Simulation summary

crystal & space group & method & average electron effective mass [m_e] \\
\hline
Cd2Ta2O7 & Fd-3m, #227 & TPSS & 0.31 \\